Q: What does HSE06+D3(BJ)-ATM give for AlAs₂In₃P₂ (No. 25) ((2+2) SL)?
A: The theoretical band gap is 1.1 eV.

Task: estimate the PBE+D3(BJ) result for Al₄BaCaPb₂Si₂ (No. 156) ((2+2) SL) (remark: doubtful: it includes the strain energy of another functional's geometry).
Answer: formation energy -0.1 eV/atom

Q: What does r2SCAN+rVV10 give for VMoSSeTe2 (P3m1) (2 + 2 superlattice)?
A: The magnetic moment is 0.2 μB/atom.

Task: estimate the TPSS result for Nb₂Re (No. 69).
Answer: density of states within about 0.4 eV of the Fermi level 0.628 states/eV per atom

Task: estimate the GGA-PBEsol result for TaPbS2 (P63/mmc).
Answer: formation energy -1.0 eV/atom

Q: What does GGA-PBEsol give for CrMo (No. 65) ((3+3) SL)?
A: The density is 9.184 g/cm³, the mean distance to the nearest neighbour is 2.486 Å, the lattice constant a is 3.015 Å, the lattice constant b is 4.271 Å, the lattice constant c is 12.46 Å and the mean distance from Cr to its 8 nearest neighbours is 2.531 Å.

Task: estimate the HSE06@PBE result for a nanosheet of molybdenum diselenide (2L, θ = 180°, Se atop Mo).
Answer: ionization potential 5.3 eV

Q: What does PBE+D3(BJ) give for a nanosheet of bismuth telluride (2L, parallel orientation, Te eclipsing Te)?
A: The theoretical smallest direct gap is 0.943 eV.

Q: What does PET-MAD-S 1.6+D3(BJ) (machine-learned potential) give for Cd₂CsHg₂K₃Sb₄ (No. 6) ((1+1) SL)?
A: The volume is 35 Å³/atom.

Q: What does PBE+D3(BJ) give for a nanosheet of BiSbSeTe₂ (2L, θ = 180°, Te atop Se) (remark: doubtful)?
A: The electron affinity is 4.4 eV.

Q: What does PBEsol+D3(BJ) give for a nanosheet of Sb₂Se₂SnTe₂ (remark: doubtful)?
A: The electron affinity is 3.8 eV.

Task: estimate the PBE+D3(BJ) result for AlS₂Se₂V (No. 10) ((2+2) SL).
Answer: formation energy -0.7 eV/atom

Q: What does r2SCAN meta-GGA give for GeMgN₄SiSn (No. 6) ((2+2) SL)?
A: The volume is 13 Å³/atom.

Task: estimate the DFT-LDA result for a nanosheet of SSeZr (2L, θ = 180°, S atop Zr) (remark: doubtful).
Answer: electron affinity 5.6 eV

Q: What does PET-OMAD-S (machine-learned potential) give for Mo₆NbW (No. 47) ((1+1) SL)?
A: The volume is 16 Å³/atom.

Q: What does GGA-PBE give for GeSi₃Ta₄ (No. 47)?
A: The theoretical band gap is 0.0 eV.

Task: estimate the MACE-MPA-0 (machine-learned potential) result for N₃Sc₂Y (No. 164).
Answer: volume 13 Å³/atom

Q: What does PET-OMAD-S (machine-learned potential) give for SrLaGe4 (P6/mmm) (1 + 1 superlattice)?
A: The formation energy is -0.6 eV/atom.

Q: What does GGA-PBEsol give for AuCuSn (No. 139)?
A: The formation energy is -0.1 eV/atom.

Task: estimate the r2SCAN meta-GGA result for Fe₂SbTe (No. 187) (remark: doubtful: it includes the strain energy of another functional's geometry).
Answer: formation energy 0.2 eV/atom

Task: estimate the SCAN result for a nanosheet of SeTeW (2L, θ = 180°, Te-over-hollow registry) (remark: doubtful).
Answer: electron affinity 4.6 eV

Q: What does PET-MAD-S 1.6 (machine-learned potential) give for AlGaInN₃ (No. 25) ((1+1) SL)?
A: The formation energy is -0.8 eV/atom.

Q: What does GGA-PBE give for Cd₂MgO₄Zn (No. 8) ((1+1) SL)?
A: The density is 5.421 g/cm³, the mean distance to the nearest neighbour is 2.052 Å, the lattice constant a is 12.48 Å, the lattice constant b is 3.466 Å, the lattice constant c is 6.064 Å and the β of the conventional cell is 117.9 °.

Task: estimate the HSE06 hybrid DFT result for a nanosheet of BrPZn₂ (2L, parallel orientation, Br eclipsing Br).
Answer: theoretical band gap 1.0 eV